With r2SCAN+rVV10, we obtain for the band of the rock of NH2 bonded to Si (mixed with the motion of the slab's own bonds; 3 modes per cell) at the reacting site before the step N-H* + Hf(NEtMe)4 → N-Hf(NEtMe)3* + HNEtMe on alpha-cristobalite SiO₂ (101) surface carrying 4.9 × 10¹⁴ NH₂/cm² (1.6 nm² surface cell) (remark: one of several forms of this termination) a weight of the assigned motion in the band of 80 %.
Calculations on the band of the Si-N stretch of NH bonded to two Si (mixed with the rock of NH2 bonded to Si; bend of NH bonded to two Si; one mode per cell) on a-Si₃N₄ surface model with NH₂ and NH terminations (areal densities of 4.3 and 4.3 nm⁻², respectively) (1.2 nm² surface cell) with r2SCAN+rVV10 (remark: one small patch, and a learned potential made the glass; less sure, as it couples to atoms that were held) yield a weight of the assigned motion in the band of 27 %.
Calculations on the band of the rock of CH3 bonded to Si (mixed with the twist of SiH2 bonded to C and Ge; the higher in wavenumber of 2 such; one mode per cell) at the reacting site after the step SiH3CH3(g) → SiH2CH3* + H* (at neighbouring atoms of two dimers in one row (bare Si and bare Ge)) on Si(001)-2×1 surface without adsorbates (2.4 nm² surface cell) with r2SCAN+rVV10 (remark: the product may have lower forms) yield a weight of the assigned motion in the band of 70 %.
With r2SCAN+rVV10, we obtain for the band of the wag of NH2 bonded to Al (mixed with the rock of NH2 bonded to Al; motion of the slab's own bonds; the highest in wavenumber of 3 such; one mode per cell) on AlN(0001) with NH₃ on one quarter of the topmost Al atoms and NH₂ on all the others (1.0 nm² surface cell) (remark: the slab has an unscreened polarization field) a weight of the assigned motion in the band of 38 %.
Calculations on the band of the rock of CH3 bonded to Si (mixed with the antisymmetric Si-C stretch of CH3 bonded to Si; the 3rd highest in wavenumber of 3 such; 3 modes per cell) at the reacting site after the step Ge-H* + SiMe3(NMe2) → Ge-SiMe3* + HNMe2 on (2×1)-reconstructed Ge(100) surface with each dimer atom capped by a single H (1.3 nm² surface cell) with r2SCAN+rVV10 (remark: the product may have lower forms) yield a weight of the assigned motion in the band of 67 %.
Calculations on the band of the rock of SiH3 bonded to Si (mixed with the motion of the slab's own bonds; 4 modes per cell) at the reacting site after the step Si2H6(g) → SiH3* + SiH3* (at the two atoms of one dimer (bare Si and bare Si)) on (2×1)-reconstructed Si₀.₅Ge₀.₅(001) surface terminated with hydrogen except at the reaction site (2.5 nm² surface cell) with r2SCAN+rVV10 (remark: the product may have lower forms) yield a weight of the assigned motion in the band of 77 %.
With r2SCAN+rVV10, we obtain for the band of the antisymmetric Hf-O stretch of O bonded to three Hf (mixed with the skeletal bend at Hf bonded to seven O; the 3rd highest in wavenumber of 3 such; one mode per cell) at the reacting site after the step O-H* + HfCl4 → O-HfCl3* + HCl on HfO₂(001) (monoclinic, hydroxylated, 7.6 bridging OH/nm²) (1.1 nm² surface cell) (remark: the product may have lower forms; less sure, as it couples to atoms that were held) a weight of the assigned motion in the band of 34 %.
Calculations on the band of the bend of OH bonded to Si (2 modes per cell) at the reacting site after the step O-H* + SiMe3(NMe2) → O-SiMe3* + HNMe2 on 4H-SiC(0001), with one OH on each top Si atom (1.0 nm² cell) with r2SCAN+rVV10 (remark: an idealized termination; the product may have lower forms) yield a weight of the assigned motion in the band of 78 %.